Calculated properties

Calculations on the 15 O atoms (those within 4 Å of the defect) at an O vacancy holding one H (charge -1; as H on metal; the missing O was bonded to 1 In, 1 Ga and 2 Zn; nearest metals Ga at 2.0 Å, In at 2.1 Å, Zn at 2.3 Å, Zn at 2.4 Å and In at 3.6 Å) in amorphous InGaZnO4 with DFT-r2SCAN (remark: not checked against measurements; a learned potential made the glass; it may ionize in a larger cell; metals trap two of the electrons, and in HSE06 such forms are almost never as stable as charge +1; without the cell's charged background, about 0.2 eV higher per unit of positive charge) yield an average initial-state O 1s BE shift vs. the same atoms in the defect-free cell of -0.12 eV.